{"formula": "the first transition state in the aqueous cleavage of the Si-N bond of Si(OH)2F-NHSiH3 (a cluster model of silicon nitride) by H3PO4", "case": "3 further explicit waters, etchant at 1 mol/L, associative path; at this point: Si-O forms", "xc": "ωB97M-V/SMD//B3LYP-D4", "Wiberg bond order (WBO) of the silicon–nitrogen bond to the leaving group": 0.79, "q_IAO(central Si) [e]": 1.91, "charge of the departing N atom in the intrinsic atomic orbital basis [e]": -1.20, "Si-O Wiberg bond order (forming bond)": 0.20}